formula & symmetry & functional & CBM effective mass [mₑ] \\
\hline
Ba$_2$SrV$_2$O$_8$ (barium strontium vanadium oxide) & R$\bar{3}$m & r2SCAN meta-GGA & 2.50 \\